Task: estimate the r²SCAN result for Sn on As's site in zinc-blende InAs (F-43m) (charge +1, 2 unpaired electrons) (remark: rough, as its electronic state depends on the k-points).
Answer: distance from Sn to In (the nearest In) 2.74 Å and distance from Sn to In (the 2nd to 4th nearest In) 2.80 Å